Computed values

At the MACE-MPA-0 (machine-learned potential) level, Pb substituting for Bi in BiTaS4 (P-6m2) (1 of 4 replaced) (remark: doubtful: it includes the strain energy of another functional's geometry) shows a substitutional energy of -0.06 eV.
At the PBE+D3 level, Sb substituting for Ge (site 3 of 3) in Ge3Si3N8 (Pm) (1 of 6 replaced) (remark: doubtful: it includes the strain energy of another functional's geometry) shows a substitutional energy of 4.05 eV.
At the DFT (LDA) level, P substituting for Se in MoReS3Se (P3m1) (-3% biaxial strain in the (0001) plane, 1/4 doping) (remark: doubtful: it includes the strain energy of another functional's geometry) shows a substitutional energy of -0.37 eV.
At the DFT-PBE level, Cd substituting for Al (site 7 of 7) in WAl4 (P1) (1 in 24) shows a substitutional energy of 1.16 eV.
According to DFT-PBEsol, Sb substituting for Sn in kesterite Cu2ZnSnSe4 (I-4) (1 in 4) has a substitutional energy of 1.06 eV.
At the optB88-vdW level, Se substituting for As (site 2 of 5) in In6PAs5 (P3m1) (1 of 20 replaced) (remark: doubtful: it includes the strain energy of another functional's geometry) shows a substitutional energy of -0.46 eV.
According to DFT-r2SCAN, Lu substituting for Th in ThBiSe (P4/nmm) (1 of 8 replaced) (remark: doubtful) has a substitutional energy of 0.10 eV.
At the DFT-PBEsol level, Fe substituting for Sn in SnSi2Ge3 (P3m1) (1 of 4 replaced) shows a substitutional energy of 1.18 eV.